crystal & space group & method & calculated band gap [eV] \\
\hline
monoclinic GaAl7N8 & Cm & HSE06 & 5.23 \\
GaHfTe & P4/nmm & HSE06 & 0.00 \\